Simulation summary

* Au4 Ba2 Ga1 Sn3 (P4̄m2): r²SCAN plasma frequency ωp 4.74 eV, rms electron group velocity at EF 7.07 ×10⁵ m/s, electrical resistivity times electron MFP 16.1 ×10⁻¹⁶ Ω m², ħω_p,min 3.67 eV, ħω_p (max) 5.19 eV, resistivity scaling figure of merit ρλ for the best axis 13.4 ×10⁻¹⁶ Ω m²